Simulation summary

Within ωB97M-V/SMD//B3LYP-D4 with no outer waters, [AsO2(C3H2O4)(OH)]2- (solvent: water) (tetrahedral, singlet, ligand bound by 1 carboxyl O; ligand, in any protonation state: malonate) is found to have an IAO charge on As of 2.10 e, a malonate group charge from IAO analysis of -1.44 e, a mean q_IAO per oxo ligand of -1.08 e, a sum of IAO atomic charges over the OH ligand of -0.51 e and an intrinsic atomic orbital (IAO) charge of the most positive hydrogen of 0.381 e.